Computed values

[r2SCAN] Fe13Pr6Zn (I4/mcm): ⟨V_Bader⟩(Pr) = 25.9 Å^3, ⟨V_Bader⟩(Fe) = 15.0 Å^3, ⟨V_Bader⟩(Zn) = 32.3 Å^3
[r²SCAN+rVV10] C14H18Br2HgN2 (P-1): ⟨V_Bader⟩(N) = 13.8 Å^3, ⟨V_Bader⟩(H) = 6.8 Å^3, ⟨V_Bader⟩(Hg) = 25.4 Å^3, ⟨V_Bader⟩(C) = 10.1 Å^3, ⟨V_Bader⟩(Br) = 39.4 Å^3
[r²SCAN+rVV10] C12H8B2Br2O2 (P21/c): ⟨V_Bader⟩(C) = 11.3 Å^3, ⟨V_Bader⟩(H) = 5.2 Å^3, ⟨V_Bader⟩(B) = 2.5 Å^3, ⟨V_Bader⟩(O) = 18.2 Å^3, ⟨V_Bader⟩(Br) = 33.3 Å^3
[r2SCAN] Pt2NiSi (Fmmm): ⟨V_Bader⟩(Pt) = 16.9 Å^3, ⟨V_Bader⟩(Ni) = 10.3 Å^3, ⟨V_Bader⟩(Si) = 9.1 Å^3
[r²SCAN+rVV10] zirconium monofluoride (ZrF) (R-3m): ⟨V_Bader⟩(Zr) = 18.7 Å^3, ⟨V_Bader⟩(F) = 13.9 Å^3
[r2SCAN] Cu2Pt (I41/amd): ⟨V_Bader⟩(Pt) = 17.2 Å^3, ⟨V_Bader⟩(Cu) = 10.6 Å^3
[r²SCAN+U] CuSn(SO4)2 (P-1): ⟨V_Bader⟩(Cu) = 9.1 Å^3, ⟨V_Bader⟩(Sn) = 19.4 Å^3, ⟨V_Bader⟩(S) = 3.4 Å^3, ⟨V_Bader⟩(O) = 13.4 Å^3
[r²SCAN+rVV10] In4S2Se3 (C2/m): ⟨V_Bader⟩(In) = 17.9 Å^3, ⟨V_Bader⟩(Se) = 29.6 Å^3, ⟨V_Bader⟩(S) = 29.4 Å^3
[r²SCAN+U] MoNb2O6 (C2/m): ⟨V_Bader⟩(Nb) = 9.8 Å^3, ⟨V_Bader⟩(Mo) = 12.2 Å^3, ⟨V_Bader⟩(O) = 11.0 Å^3
[r2SCAN] GaHf2Mo (P4/mmm): ⟨V_Bader⟩(Hf) = 15.2 Å^3, ⟨V_Bader⟩(Mo) = 21.9 Å^3, ⟨V_Bader⟩(Ga) = 20.1 Å^3
[r2SCAN] Ge2MnPd8 (Cm): ⟨V_Bader⟩(Mn) = 11.6 Å^3, ⟨V_Bader⟩(Pd) = 16.4 Å^3, ⟨V_Bader⟩(Ge) = 12.7 Å^3
[r²SCAN+U] CdCuO8Pu2 (Cmmm): ⟨V_Bader⟩(Cu) = 9.4 Å^3, ⟨V_Bader⟩(Cd) = 13.8 Å^3, ⟨V_Bader⟩(Pu) = 14.3 Å^3, ⟨V_Bader⟩(O) = 13.0 Å^3
[r²SCAN+U] CrFe2O24P6Ti3 (P1): ⟨V_Bader⟩(Fe) = 11.2 Å^3, ⟨V_Bader⟩(Cr) = 7.6 Å^3, ⟨V_Bader⟩(Ti) = 7.2 Å^3, ⟨V_Bader⟩(P) = 2.8 Å^3, ⟨V_Bader⟩(O) = 15.2 Å^3
[r²SCAN+rVV10] AuFrTe3Th (Cmcm): ⟨V_Bader⟩(Fr) = 42.8 Å^3, ⟨V_Bader⟩(Au) = 26.9 Å^3, ⟨V_Bader⟩(Th) = 23.2 Å^3, ⟨V_Bader⟩(Te) = 43.2 Å^3
[r²SCAN+rVV10] Cl6Te4Zr (P-1): ⟨V_Bader⟩(Zr) = 11.7 Å^3, ⟨V_Bader⟩(Te) = 35.6 Å^3, ⟨V_Bader⟩(Cl) = 31.9 Å^3
[r2SCAN] La3Pt4 (R-3): ⟨V_Bader⟩(La) = 20.2 Å^3, ⟨V_Bader⟩(Pt) = 25.7 Å^3
[r²SCAN+rVV10] C20H12N4S4 (P-1): ⟨V_Bader⟩(C) = 10.3 Å^3, ⟨V_Bader⟩(H) = 6.8 Å^3, ⟨V_Bader⟩(N) = 15.5 Å^3, ⟨V_Bader⟩(S) = 25.7 Å^3
[r2SCAN] La2Ni4AuAs3 (P-4m2): ⟨V_Bader⟩(La) = 20.4 Å^3, ⟨V_Bader⟩(Ni) = 13.3 Å^3, ⟨V_Bader⟩(Au) = 20.5 Å^3, ⟨V_Bader⟩(As) = 19.7 Å^3
[r2SCAN] aluminum monoxycarbide (Al2CO) (Pna21): ⟨V_Bader⟩(Al) = 4.2 Å^3, ⟨V_Bader⟩(C) = 21.2 Å^3, ⟨V_Bader⟩(O) = 14.9 Å^3
[r2SCAN] Ba2Cu3AgAs4 (P-4m2): ⟨V_Bader⟩(Ba) = 24.4 Å^3, ⟨V_Bader⟩(Cu) = 14.8 Å^3, ⟨V_Bader⟩(Ag) = 19.3 Å^3, ⟨V_Bader⟩(As) = 23.8 Å^3
[r2SCAN] ordered In1.5Ga0.5O3 (Cmc21): ⟨V_Bader⟩(In) = 11.8 Å^3, ⟨V_Bader⟩(Ga) = 9.1 Å^3, ⟨V_Bader⟩(O) = 12.8 Å^3
[r2SCAN] CrMnN2 (I-42d): ⟨V_Bader⟩(Mn) = 10.4 Å^3, ⟨V_Bader⟩(Cr) = 8.6 Å^3, ⟨V_Bader⟩(N) = 12.6 Å^3
[r²SCAN+U+rVV10] BaAgCuBr5 (C2/c): ⟨V_Bader⟩(Ag) = 18.8 Å^3, ⟨V_Bader⟩(Ba) = 28.4 Å^3, ⟨V_Bader⟩(Cu) = 15.4 Å^3, ⟨V_Bader⟩(Br) = 35.3 Å^3
[r2SCAN] Fe2Ni4Y3 (C2/m): ⟨V_Bader⟩(Y) = 16.1 Å^3, ⟨V_Bader⟩(Fe) = 17.2 Å^3, ⟨V_Bader⟩(Ni) = 18.4 Å^3